[r²SCAN] Si₈C₇ONH (space group R3m): mass per unit volume = 2.99 g/cm³, atomisation energy per atom = 6.16 eV/atom
[r²SCAN] W₁₉MoSi₄ (space group Pmmm): mass per unit volume = 16.71 g/cm³, decomposition energy ΔEd (compound minus competing phases) = 146 meV per atom, atomisation energy per atom = 7.27 eV/atom, DOS at the Fermi level = 0.48 per eV per atom
[r²SCAN] In₂W₂O₅ (space group P2₁/c): mass per unit volume = 8.53 g/cm³, decomposition energy ΔEd (compound minus competing phases) = 35 meV per atom, atomisation energy per atom = 5.60 eV/atom, DOS at the Fermi level = 0.31 per eV per atom
[r²SCAN] BaFeNiP₂ (space group I4̄m2): mass per unit volume = 5.59 g/cm³, decomposition energy ΔEd (compound minus competing phases) = -24 meV per atom, atomisation energy per atom = 4.50 eV/atom, DOS at the Fermi level = 0.49 per eV per atom
[r2SCAN+rVV10] ZnRh2SiS6 (space group P21/c): mass per unit volume = 4.55 g/cm³, decomposition energy ΔEd (compound minus competing phases) = 101 meV per atom, atomisation energy per atom = 4.30 eV/atom
[r²SCAN] NbMo₃N₄ (space group P6₃mc): mass per unit volume = 8.86 g/cm³, decomposition energy ΔEd (compound minus competing phases) = 75 meV per atom, atomisation energy per atom = 5.98 eV/atom, DOS at the Fermi level = 0.56 per eV per atom
[r2SCAN+rVV10] Li2HfTeO6 (space group R3): mass per unit volume = 6.17 g/cm³, decomposition energy ΔEd (compound minus competing phases) = 79 meV per atom, atomisation energy per atom = 5.25 eV/atom
[HSE06] Na8CaIn6TiS16 (space group P2/m): mass per unit volume = 3.64 g/cm³